Computed values

PBEsol on r2SCAN+rVV10 geometries run on freestanding (100)-oriented HfO₂ thin film 6 cation layers thick, cut from the ferroelectric orthorhombic Pca2_1 phase, polar axis c, 1×2 cell, bare, 1 Y for Hf and 1 interstitial H per 51 Å² cell, dopants in the second cation layer (remark: the same calculation in r2SCAN+rVV10 missed its lab check; includes a move of the H to the surface; the doped film is only metastable with the dopants in the middle) finished: E_seg (vs. film center, negative = favorable) = -0.969 eV per Y
ωB97X-D3(BJ) run on product complex of the gas-phase abstraction SiH(N(CH3)2)3 + F → SiH(N(CH2)(CH3))(N(CH3)2)2 + HF, doublet state finished: distance between the C and H atoms whose bond is broken in the reaction = 1.80 Å, MBO(C–H) for the bond broken during the reaction = 0.22, r_F–H (bond formed during the reaction) = 0.97 Å, F-H Mayer bond order (bond formed by the reaction) = 0.84
optB88-vdW//rev-vdW-DF2 run on reaction HCl* + O* → OH* + Cl* on Si-terminated ZrSi2(021) (axes c < a < b) (remark: the same calculation in rev-vdW-DF2 missed its lab check) finished: E_TS − E_IS, with the reactants adsorbed separately as the initial state = 0.03 eV
rev-vdW-DF2 run on CF₂O/Ir(100) adsorption system (remark: this method missed its lab check) finished: adsorption energy E_ads (negative = bound) = -0.66 eV, formation energy w.r.t. H₂O(g) + CH₄(g) + HF(g) + H₂(g) = 2.11 eV
RPBE on r2SCAN+rVV10 geometries run on tetragonal P4mm PbZr₀.₅Ti₀.₅O₃(001) slab between two Ir-terminated IrAl(001) contacts held at the same potential, 16 cation planes thick, ending in (Zr,Ti)O2 below and PbO above, ordered alloy, CsCl-type IrAl strained to fit the film, abrupt single-domain model (remark: not checked against measurements; the electrode is strained by up to 5.7%; an energy is sensitive to the k-mesh) finished: energy difference between polarization states (up minus down) = -1.81 J/m^2
r2SCAN with HSE06 band edges run on C (Fd-3m), interstitial Ag (remark: a lower state may be missing; not converged with the cell's size; less sure for a partly filled d or f shell; the host's gap may be too narrow) finished: charge-state transition level (0/−) referenced to the VBM = 2.98 eV, charge-state transition level (0/−) under the CBM = 2.32 eV
DFT (r2SCAN) run on amorphous gallium zinc oxide with an atomic Ga:Zn ratio of 1:1, Ga atom (bonded to 4 O; 3.78 Å from the defect) at an O vacancy holding two H (charge 0; as two H on metals; the missing O was bonded to 2 Ga and 1 Zn; nearest metals Ga at 1.7 Å, Ga at 2.0 Å, Zn at 2.4 Å, Zn at 3.0 Å and Zn at 3.3 Å) (remark: not checked against measurements; a learned potential made the glass; with the core hole its sign may differ) finished: Ga 1s binding energy shift in the initial-state approximation, relative to the Ga mean in the pristine film = -0.43 eV, initial-state gallium 1s core-electron binding energy minus that of the same atom without the defect = -0.03 eV
optB88-vdW on rev-vdW-DF2 geometries run on clean NiAl(110), ordered monolayer of the carboxylic acid C19H38O2 (R-COOH → RCOO* + ½ H2, R = octadecyl), surface density 4.33 molecules per nm², 1 in each cell (remark: not checked against measurements; noisy by about 0.05 eV) finished: work function Φ of the uncoated substrate = 4.89 eV
r2SCAN + transition-state theory run on substitutional fluorine impurity (F_O) in amorphous In-Ga-Zn-O of composition In:Ga:Zn = 1:3:2, site-averaged (remark: a learned potential made the glass; not checked against measurements; a lower hop is often missed; one hop doesn't show how mobile it is) finished: log10 of the F hopping rate in s⁻¹ over the lowest barrier, charge state +1, at 100 °C = -9.2, log10 of the F hopping rate in s⁻¹ over the lowest barrier, charge state +1, at 250 °C = -2.9, log10 of the F hopping rate in s⁻¹ over the lowest barrier, charge state +1, at 400 °C = 0.5
r2SCAN+rVV10 run on initially bare Ge(100), with buckled dimers (p(2×2)), after adsorbing 6.3 N per nm², 1.28 nm² cell (remark: a rebuilt layer, which a real surface needn't reach; this method missed its lab check on level shifts) finished: vacuum potential energy step change from the unmodified surface, relative to the deep-slab potential = 0.07 eV
hybrid DFT (HSE06) run on gallium nitride (GaN), Ge dopant on a Ga site next to a N vacancy (Ge_{Ga}–V_{N}), charge +1, spin 1/2, about C3v symmetry, nucleus: Ga with 4 N at 1.94 to 1.97 Å, 3.23 Å from the atom with the most spin, mean of 3 alike (remark: the isotropic part lacks core polarization) finished: smallest-magnitude principal value of the ⁶⁹Ga hyperfine tensor = 30.0 MHz, ⁶⁹Ga A-tensor eigenvalue of intermediate magnitude = 30.3 MHz, largest-magnitude principal value of the ⁶⁹Ga hyperfine tensor = 41.2 MHz
LAK on r2SCAN geometries run on amorphous indium zinc oxide with an atomic In:Zn ratio of 1:5, O atom (bonded to 4 Zn; 2.58 Å from the defect) at an O vacancy holding two H (charge +2; as one H on metal and a hydroxyl; the missing O was bonded to 4 Zn; nearest metals Zn at 1.9 Å, Zn at 2.0 Å, Zn at 2.2 Å, Zn at 2.4 Å and Zn at 2.7 Å) (remark: such values missed their lab check; a learned potential made the glass) finished: NQCC C_Q for ¹⁷O = -2.91 MHz
r2SCAN with HSE06 band edges run on tetragonal PbTiO₃, vanadium dopant on a Ti site (remark: a further charge may be stable; this method missed its lab check) finished: maximum stable charge state = 1 e, lowest value of q among the stable charge states = 0.00 e
LAK on r2SCAN geometries run on amorphous indium zinc oxide with an atomic In:Zn ratio of 5:1, In atom (bonded to 4 O; 3.70 Å from the defect) at interstitial H (charge -1; as H on metal; nearest metals In at 1.8 Å, In at 2.3 Å, In at 2.4 Å, In at 3.6 Å and In at 3.7 Å) (remark: such values missed their lab check, which had only other elements; a learned potential made the glass; usually not the lowest form at this charge; includes a lasting rearrangement of the glass) finished: nuclear quadrupole interaction constant C_Q(¹¹⁵In) = 234 MHz
optB86b-vdW run on bilayer of GaSe-type GaInTe2 (Te-Ga-In-Te from the bottom) in AbbA CbbC stacking, sites labeled bottom to top, uppercase for anions and lowercase for cations (remark: not checked against measurements) finished: valence band maximum with respect to the top-surface vacuum level = -5.206 eV, conduction band edge with respect to the vacuum level above the slab = -4.409 eV
r2SCAN+rVV10//rev-vdW-DF2 run on reaction H₂O* + F* → HF* + OH* on the Rh(100) surface (remark: the same calculation in rev-vdW-DF2 missed its lab check; a lower minimum lies just before the saddle; no saddle was found on the path) finished: maximum energy along the proposed reaction path, relative to the separately adsorbed reactants = 0.24 eV
rev-vdW-DF2 run on a-SiO₂ terminated by OH at an areal density of 4.1 nm⁻², band of the symmetric Si-C stretch of CH3 bonded to Si (one mode per cell) at the reacting site before the step O-H* + O-SiMe2(NMe2)* → (O)2SiMe2* + HNMe2 (earlier: SiMe2(NMe2)2 binds at O-H and loses NMe2 as HNMe2), slab model with a cell area of 1.5 nm² (remark: one small patch, and a learned potential made the glass) finished: avg. bond length (stretching bonds) = 1.863 Å
ωB97M-V/SMD//B3LYP-D4 run on reaction intermediate of Si-N bond cleavage by OH⁻ ions in water for Si(OH)₃-NHSiH₃, a molecular cluster model of silicon nitride, no further explicit waters, etchant at 1 mol/L, associative path; at this point: adduct finished: bond order (Wiberg) of the Si–N linkage to the departing fragment = 0.71, IAO-derived charge of the silicon center = 1.82 e, IAO charge on the leaving N = -1.19 e
PBEsol on HSE06 geometries run on aluminum nitride (AlN), Ca dopant on an Al site next to a Zr dopant on an Al site (Ca_{Al}–Zr_{Al}), charge -1, spin 1/2, about Cs symmetry, nucleus: N with 2 Al at 1.81 Å, 1 Zr at 2.09 Å and 1 Ca at 2.21 Å, 2.09 Å from the atom with the most spin finished: ¹⁴N isotropic hyperfine coupling constant = -0.12 MHz, ¹⁴N anisotropic hyperfine constant b (A∥ = a + 2b) = 1.70 MHz, ¹⁴N quadrupole coupling constant e²qQ/h = -0.93 MHz, atomic spin population (Voronoi partitioning) = 0.051 electrons
self-consistent HSE06 on r2SCAN+rVV10 geometries run on short-circuited SrVO₃(001)/Hf₀.₅Zr₀.₅O₂(001)/SrVO₃(001) capacitor with a polar Pca2_1 film and SrO-terminated electrodes, 8 cation planes thick, ordered alloy, cubic perovskite SrVO3 strained to fit the film, abrupt single-domain model, polarization counted from cubic fluorite (remark: the same calculation in HSE06 missed its lab check; the electrode is strained by up to 6.8%; sensitive to spin; a hybrid is unreliable in the metal) finished: n-type Schottky barrier with polarisation pointing away from the interface = 1.75 eV, E_C − E_F at the interface that the polarisation points towards = 2.67 eV, hole Schottky barrier height with polarization pointing away from the interface = 4.02 eV, p-type Schottky barrier with polarisation pointing towards the interface = 3.11 eV
PBEsol on HSE06 geometries run on ordered Hf₀.₅Zr₀.₅O₂ (Pc, monoclinic), Ti dopant on a Hf site next to an interstitial H atom (Ti_{Hf}–Hᵢ), polar orthorhombic phase, Hf and Zr in alternate (001) planes, charge -2, spin 1/2, about C1 symmetry, nucleus: Zr with 7 O at 2.05 to 2.25 Å, 3.42 Å from the atom with the most spin (remark: hardly checked against measurements for such a metal; the isotropic part lacks core polarization) finished: ⁹¹Zr anisotropic hyperfine coupling constant b (A∥ = a + 2b) = 0.05 MHz
rev-vdW-DF2 run on SiH₃SiH₂ adsorbed on F-precovered (14.8 nm⁻²) Si-terminated Mo₃Si(110), periodic surface cell of 1.35 square nanometres (remark: this method missed its lab check on clean surfaces; the surface itself rearranges; the layer rearranges into a higher form than its reference, and a lower one may exist; the layer has a lower arrangement that the search missed; may include a further rebuilding of the surface) finished: energy of formation from SiH₄(g) and H₂(g) = -0.12 eV
r2SCAN+rVV10 run on amorphous MgAl2O4, one H2 molecule, at one cell's bottleneck, in a ring of 3 Al, 1 Mg and 4 O atoms, centred 1.68 Å from the nearest atom of the undisturbed glass, closest contact H to Al 1.89 Å (remark: a learned potential made the glass) finished: jump length across the barrier = 3.9 Å, largest net atomic displacement in the glass network on barrier crossing = 0.1 Å, diffusion barrier of that individual hop from its less stable site, with coarser settings = 0.88 eV, single-hop migration barrier from the deeper site (coarser settings) = 1.69 eV
LAK on r2SCAN geometries run on amorphous In-Ga-Zn oxide (In:Ga:Zn = 2:1:3), Zn atom (bonded to 4 O at 1.90 to 2.00 Å), defect-free, quenched sample 6 (remark: such values missed their lab check; a learned potential made the glass) finished: ⁶⁷Zn quadrupole coupling constant (C_Q) = -19.5 MHz